Simulation summary

PET-OMat-S+D3(BJ) (machine-learned potential) predicts that KNaRbIrH6 (F-43m) has a formation energy of -0.35 eV per atom.
LDA predicts that RuPt₅ (Cmmm) (remark: doubtful: it includes the strain energy of another functional's geometry) has a formation energy of 0.03 eV per atom.
HSE06 gives VMo3 (P4/mmm) a formation energy of -0.11 eV per atom.
PET-OMat-S (machine-learned potential) gives BaMg2Zn2 (Cmmm) a formation energy of -0.08 eV per atom.
HSE06 gives TaV2W3C3 (P3m1) (remark: doubtful: it includes the strain energy of another functional's geometry) a formation energy of -0.37 eV per atom.
MS-PBEl gives SrCa₃Mg₆Ga₂ (R3m) a formation energy of -0.18 eV per atom.
TM predicts that ScPt₂Sn (I4/mmm) (remark: doubtful: it includes the strain energy of another functional's geometry) has a formation energy of -0.91 eV per atom.
TPSS predicts that Co2Pt2IrAl (P4mm) (remark: doubtful: it includes the strain energy of another functional's geometry) has a formation energy of -0.20 eV per atom.